Simulation summary

Compound, Symmetry, Case, Functional, Remark, Result
tetragonal CdBe4Te5, I-4m2, -, r2SCAN meta-GGA, -, me* 0.38 m_e
tetragonal In2AgNaTe4(100) surface, I-42m, film thickness 16.0 Å, r2SCAN meta-GGA, -, specific surface energy 0.52 J m⁻²
monoclinic AgCu2AsS4, C2, -, WC, doubtful: it includes the strain energy of another functional's geometry, Cu3AsS4–Ag3AsS4 mixing energy (I-42m endmembers as reference) 16.08 meV atom⁻¹
triclinic CrTi3Zr2N6, P-1, "Pb_Zr center, on 1 of 4 sublattice sites", HSE06 hybrid DFT, doubtful: a reported test of magnetic order or of stability may not show what is said of it, total spin magnetic moment of the cell 4.254 Bohr magnetons